Simulation summary

At the MACE-MPA-0 (machine-learned potential) level, GaBNP (Pmc21) shows a formation energy of -0.24 eV/atom.

According to HISS, Bi2CeLi3 (P-3m1) (+1.5% biaxial (10-10) strain at constant perpendicular cell length) has a magnetic moment of 0.17 μB/atom.

At the vdW-DF3-opt2 level, AuAgBeGeO4 (I-4) shows a volume of 12.0 Å³/atom.

At the r²SCAN level, Al2In2NP3 (Amm2) (in the In2Al2NAs3 lattice) (remark: without LO-TO splitting) shows a highest zone-center phonon of 536 cm-1.